Compound & Space group & Case & Theory & Calculated energy gap [eV] \\
\hline
HgAuZr$_{2}$ & #69 & - & PBEsol & 0.00 \\
MgNi3 & P63/mmc & (10-10) surface, 8.9 Å film & LDA & 0.00 \\
Al$_{2}$Te$_{5}$ & #12 & - & vdW-DF-C09 & 0.98 \\
ordered BaZnGe$_{0.5}$Si$_{0.5}$ & #187 & - & SOGGA & 0.00 \\
GaNi$_{2}$Ca(10$\bar{1}$0) slab & #194 & t$_{film}$ = 10.6 Å & r2SCAN & 0.00 \\
Cu$_{3}$Au$_{5}$(110) slab & #123 & t$_{film}$ = 8.0 Å & HSE06 & 0.00 \\
TaPtS2Se2 & Cm & sheet, 1 layer & LDA & 0.00 \\
ordered Mg$_{0.4}$Cd$_{0.6}$S & #119 & - & HSE06 & 2.90 \\
Zr$_{6}$B$_{3}$N$_{2}$ & #12 & - & PBEsol & 0.00 \\
Ga$_{2}$InP$_{2}$Sb & #8 & - & HSE06 & 1.15 \\
Ag$_{3}$Au(001) slab & #63 & t$_{film}$ = 4.7 Å & BLYP & 0.00 \\
Co$_{2}$La & #191 & - & AM05 & 0.00 \\